At the DFT-r2SCAN level, HfTa3Mo4 (space group P4/mmm) shows a near-Fermi-level density of states (DOS, window half-width ≈ 0.2 eV) of 0.939 states/eV per atom. According to DFT (LDA), ScLuSi (space group I4/mmm) (-2% biaxial strain parallel to (001)) has a near-Fermi-level density of states (DOS, window half-width ≈ 0.2 eV) of 1.306 states/eV per atom. According to WC, GaInZnCu4Mn (space group P4/mmm) has a near-Fermi-level density of states (DOS, window half-width ≈ 0.2 eV) of 0.349 states/eV per atom, a spin polarisation of the electronic states near the Fermi level of -21.76 % and a maximum spin magnetic moment on a single atom of 3.353 μB. At the BLYP level, PbRuBa2S6 (space group P4/mmm) shows a near-Fermi-level density of states (DOS, window half-width ≈ 0.2 eV) of 0.718 states/eV per atom, a spin polarisation of the electronic states near the Fermi level of -24.31 % and a maximum spin magnetic moment on a single atom of 1.700 μB. At the DFT-HSE06 level, CuPd2Hf (space group P4/mmm) shows a near-Fermi-level density of states (DOS, window half-width ≈ 0.2 eV) of 0.526 states/eV per atom and a mean Fermi velocity ⟨vF⟩ of 4.671 10⁵ m/s. At the DFT-PBEsol level, Al3Pd4La (space group C2/m) (-2% biaxial strain parallel to (0001)) (remark: doubtful: it relaxed to a cell whose proportions differ from the given one's by over 8%) shows a near-Fermi-level density of states (DOS, window half-width ≈ 0.2 eV) of 0.507 states/eV per atom, a total energy per atom referenced to zero strain of 9.903 meV/atom and a mean biaxial stress (tension positive) of -4.631 GPa. According to SG4, Pt2SnSTe4Se (space group Cm) has a near-Fermi-level density of states (DOS, window half-width ≈ 0.2 eV) of 0.210 states/eV per atom. At the DFT-r2SCAN level, In4BP5 (space group R3m) (using the Ga4BP5 cell parameters) shows a near-Fermi-level density of states (DOS, window half-width ≈ 0.2 eV) of 0.021 states/eV per atom. At the DFT-r2SCAN level, UNaO4 (space group R-3m) (+1.2% biaxial strain parallel to (0001)) shows a near-Fermi-level density of states (DOS, window half-width ≈ 0.2 eV) of 0.384 states/eV per atom, a total energy per atom referenced to zero strain of 3.454 meV/atom and a mean biaxial stress (tension positive) of 3.336 GPa. At the WC level, cubic perovskite NbBaO3 (space group Pm-3m) shows a near-Fermi-level density of states (DOS, window half-width ≈ 0.2 eV) of 0.251 states/eV per atom, a G_Hill of 103.0 GPa, a Hill Young's modulus EH of 261.5 GPa, a second-order elastic constant C11 of 365.8 GPa, a second-order elastic constant C12 of 99.92 GPa and a second-order elastic constant C44 of 86.85 GPa. At the WC level, Cu6IrNi (space group P4/mmm) (+2% biaxial strain in (001), no Poisson relaxation) shows a near-Fermi-level density of states (DOS, window half-width ≈ 0.2 eV) of 0.758 states/eV per atom. At the DFT (LDA) level, ordered In0.5Al0.5Se (space group P4/mmm) (using the InSbSe2 cell parameters) shows a near-Fermi-level density of states (DOS, window half-width ≈ 0.2 eV) of 0.534 states/eV per atom and a mean Fermi velocity ⟨vF⟩ of 7.158 10⁵ m/s. At the DFT-PBEsol level, MgIrSn2 (space group Cmcm) (+3% uniaxial strain along [001]) shows a near-Fermi-level density of states (DOS, window half-width ≈ 0.2 eV) of 0.290 states/eV per atom, a total energy per atom referenced to zero strain of 6.865 meV/atom and a uniaxial tensile stress (negative in compression) of 3.790 GPa. According to rVV10, WPtSe4 (space group C2/m) has a near-Fermi-level density of states (DOS, window half-width ≈ 0.2 eV) of 0.531 states/eV per atom. According to optPBE-vdW, Sc6In2CN (space group P4/mmm) has a near-Fermi-level density of states (DOS, window half-width ≈ 0.2 eV) of 0.395 states/eV per atom. At the DFT (LDA) level, CsCl-type RuTi shows a near-Fermi-level density of states (DOS, window half-width ≈ 0.2 eV) of 0.262 states/eV per atom and a mean Fermi velocity ⟨vF⟩ of 7.142 10⁵ m/s. At the DFT-r2SCAN level, Ta5V2 (space group R-3m) shows a near-Fermi-level density of states (DOS, window half-width ≈ 0.2 eV) of 1.402 states/eV per atom. According to DFT-r2SCAN, Ni2FeTi (space group I4/mmm) (using the TiFePt2 cell parameters) (remark: doubtful) has a near-Fermi-level density of states (DOS, window half-width ≈ 0.2 eV) of 0.721 states/eV per atom, a mean Fermi velocity ⟨vF⟩ of 3.243 10⁵ m/s, a spin polarisation of the electronic states near the Fermi level of -29.55 %, a G_Hill of 45.03 GPa, a Hill Young's modulus EH of 109.3 GPa and a second-order elastic constant C11 of 94.69 GPa. According to r²SCAN+D3(BJ), GaAl2ZnLa (space group I4mm) has a near-Fermi-level density of states (DOS, window half-width ≈ 0.2 eV) of 0.276 states/eV per atom. According to r²SCAN+rVV10, AlGaIr4Ni2 (space group P4/mmm) has a near-Fermi-level density of states (DOS, window half-width ≈ 0.2 eV) of 0.696 states/eV per atom, a spin polarisation of the electronic states near the Fermi level of -61.12 % and a maximum spin magnetic moment on a single atom of 1.105 μB. According to optB88-vdW, Ta2W3Nb2 (space group R-3m) has a near-Fermi-level density of states (DOS, window half-width ≈ 0.2 eV) of 0.825 states/eV per atom. According to OFR2, W2TaHfC4 (space group C2/m) has a near-Fermi-level density of states (DOS, window half-width ≈ 0.2 eV) of 0.219 states/eV per atom. At the DFT-r2SCAN level, AgTiLaN (space group Cmcm) shows a near-Fermi-level density of states (DOS, window half-width ≈ 0.2 eV) of 0.510 states/eV per atom. At the rMS-RPBEl level, Ni2Pd (space group P-3m1) (+1.5% biaxial strain in (0001), no Poisson relaxation) shows a near-Fermi-level density of states (DOS, window half-width ≈ 0.2 eV) of 1.207 states/eV per atom, a mean Fermi velocity ⟨vF⟩ of 3.066 10⁵ m/s, a spin polarisation of the electronic states near the Fermi level of -71.65 % and a maximum spin magnetic moment on a single atom of 0.844 μB.